According to rev-vdW-DF2, Ti(OMe)4 adsorbed on bare RuAl(110) (coverage 1.00 per nm², intact) (remark: the same calculation in r2SCAN+rVV10 missed its lab check; counts from the monomer, though the vapour can be largely dimers) has an E_slab+ads − E_slab − E_ads,free of -2.42 eV.
At the r2SCAN+rVV10 + harmonic transition-state theory level, an O vacancy near the interface of amorphous HfO₂ on single-layer WS₂ (3.2 Å into the amorphous HfO2 from interface 1, total charge +1, reaction: H in the O vacancy → the vacancy + H on a nearby anion) (remark: one path at one site in one model; the products have a lower arrangement; only H's modes are counted; no tunnelling; not checked against measurements) shows a ratio of reverse rate constants for H and D, kr(H)/kr(D), at 125 °C of 4.0 and a ratio of reverse rate constants for H and D, kr(H)/kr(D), at 400 °C of 2.4.
According to PBEsol, rock-salt Al₀.₆₇Sc₀.₃₃N doped with 8.33 at.% Gd (cation basis) (stress-free, one quasi-random Al28Sc16Gd4N48 cell) (remark: not checked against measurements) has an a-axis lattice constant of 4.309 angstrom.
According to harmonic transition-state theory on rev-vdW-DF2, TiF₃* dissociation into TiF₂* and F* on Si-terminated C54 TiSi₂(111) with 8.8 Si adatoms per nm² (1.36 nm² cell) (remark: this method missed its lab check on clean surfaces' barriers) has a log₁₀ of the forward rate constant kf (s⁻¹) at 200 °C of 6.1, a log₁₀ of the forward rate constant kf (s⁻¹) at 300 °C of 7.1, a log₁₀ of the forward rate constant kf (s⁻¹) at 400 °C of 7.8 and a 300 °C reverse rate constant per site at unit coverages, log10(k/s⁻¹) of 6.5.
At the LDA level, Sc-doped SrHfO₃ perovskite with 1 Sc on Hf sites and 1 interstitial hydrogen per 8 f.u. (lowest arrangement found, stress-free, space group P1, pseudocubic axes a ≤ b ≤ c) (remark: the same calculation in r2SCAN+rVV10 missed its lab check) shows a wavenumber of the soft transverse optical phonon polarised along a of 222 1/cm, a soft phonon frequency for polarization along b of 241 1/cm, a soft phonon frequency for polarization along c of 127 1/cm, a soft-mode fraction of the ionic dielectric tensor component ε_ion,aa of 0.20, a soft-mode fraction of the ionic dielectric constant along b of 0.13 and a fractional soft-mode contribution to ε_ion along c of 0.09.
According to PBEsol, the band of the scissor of AsH2 bonded to Si (one mode per cell) at the reacting site after the step AsH3(g) → AsH2* + H* (at neighbouring atoms of two dimers in one row (bare Si and bare Ge)) on bare Si(001)-2×1 (2.4 nm² cell) (remark: not checked against measurements; the product may have lower forms) has an IR intensity per cell with the field normal to the surface of 0.1 km/mol.
At the a collision-limit estimate on ωB97M(2)//PBE0-D3(BJ) level, the gas-phase reaction WOF4(NH3) → WOF4 + NH3 (remark: not checked against measurements) shows a log10 of the upper-bound first-order rate constant (s⁻¹) in the high-pressure limit at 200 °C of 5.7, a log10 of the upper-bound first-order rate constant (s⁻¹) in the high-pressure limit at 300 °C of 7.7 and a log10 of the upper-bound first-order rate constant (s⁻¹) in the high-pressure limit at 400 °C of 9.1.
According to r2SCAN on r2SCAN+rVV10 geometries, reacted Hf(NEtMe)4 (split into C6H16HfN2 (on O and Si) and 2 × C3H8N (on Si)) on dried a-SiO₂ slab with a free OH coverage of 1.4 nm⁻² and strained Si exposed at the surface (coverage 0.69 per nm²) (remark: one small patch, and a learned potential made the glass; the surface is metastable, as it has a lower form; other products may be lower) has an adsorbate-induced vacuum level shift relative to the adsorbate-free surface of -0.78 eV.
At the r2SCAN-D4//ωB97X-D3(BJ) level, the gas-phase dissociation Ru(chd)(CO)2 → Ru(CO)2 + chd (chd: 1,3-cyclohexadiene) (remark: not checked against measurements) shows a D_0 of 2.82 eV.
According to LAK ΔSCF on r2SCAN geometries, a Ga atom (neighbours O at 1.86, 1.88, 1.95, 2.01 and 2.02 Å; nearest metal Zn at 2.79 Å; 2.38 Å from the defect) at an O vacancy (charge +2; the missing O was bonded to 1 In, 2 Ga and 1 Zn; nearest metals In at 2.3 Å, Zn at 2.3 Å, Ga at 2.4 Å, Ga at 2.7 Å and Ga at 2.9 Å) in non-crystalline InGaZnO₄ (remark: not checked against measurements; a learned potential made the glass; includes a lasting rearrangement of the glass; without the cell's charged background, about 0.2 eV higher per unit of positive charge) has a ΔBE(Ga 2p) relative to the Ga mean in the defect-free film of -0.10 eV.
According to CCSD(T)//ωB97X-D3(BJ), the reaction TiF(OH)₃(g) + e⁻ → Ti(OH)₃⁻(g) + F(g) (remark: not checked against measurements) has a thermodynamic threshold energy at 0 K of 5.54 eV.
According to detailed balance with unit sticking on optB88-vdW//rev-vdW-DF2, c-C(CH₂CH₃)CH₂CH₂CH₂CH on NiSi(111) with mixed Ni/Si termination (remark: the same calculation in rev-vdW-DF2 missed its lab check on binding energies) has a log10 k_des(200 °C) in s⁻¹ of 1.4, a log10 k_des(300 °C) in s⁻¹ of 4.4 and a log10 k_des(400 °C) in s⁻¹ of 6.5.